GGA-PBE run on cubic Laves phase NbCr2, Mn(Cr) defect, substituted fraction x = 1/16 finished: lattice constant a = 6.938 Å, mean distance from the doped site to its 6 nearest neighbours = 2.448 Å, change in volume per atom = -0.369 %
PET-OMat-S (machine-learned potential) run on zinc blende SiSn, V(Si)× defect, Sn-rich limit, 32-atom supercell finished: formation energy = 1.8 eV
HSE06@PBE run on PbSnTe2 (R-3m, rhombohedral) finished: calculated smallest direct gap = 0.455 eV
GGA-PBEsol run on cobalt aluminide (R-3m, rhombohedral), (11-20) face, 8.1 Å thick layer finished: density of states within about 0.2 eV of the Fermi level = 0.937 states/eV per atom, spin polarisation near the Fermi level = -44.44 %, largest spin moment on one atom = 1.116 μB
HSE run on PtPdSe4 (P21/c, monoclinic), (010) face, 11.8 Å thick layer finished: calculated smallest direct gap = 0.972 eV
GGA-PBE run on PbGeCSi (R3m, rhombohedral) finished: density of states within about 0.4 eV of the Fermi level = 0.107 states/eV per atom
r²SCAN run on Mo4TeS3Se4, sheet (remark: doubtful) finished: hole mass (harmonic mean over directions) = 0.610 m_e
SevenNet-0 (machine-learned potential) run on Li2NbOsO6 (R-3, rhombohedral), Sb(Nb) defect, substituted fraction x = 1/4 finished: substitution energy = 4.2 eV
HSE06@PBE run on c-silicon finished: calculated smallest direct gap = 3.282 eV [experiment: smallest direct gap 3.4 eV (298 K, at Γ)]
GGA-PBEsol run on Ca2Y2CAs2 (P-6m2, hexagonal), (11-20) face, 10.4 Å thick layer finished: mean distance to the nearest neighbour = 2.588 Å, distance between the film's outermost nuclei = 8.729 Å, shortest distance between two atoms = 2.236 Å
MACE-MPA-0 (machine-learned potential) run on Li3AlGa2O6 (C2/m, monoclinic) finished: formation energy = -2.2 eV/atom
GGA-PBE run on 4H-SiC (P63mc), (10-10) surface, 5.4 Å film, hydrogen-capped finished: calculated smallest direct gap = 3.155 eV [experiment: bulk SiC (3C, F-43m): smallest direct gap 5.8 eV (X5v-X1c critical point transition, assigned with band calculation, reflectivity)]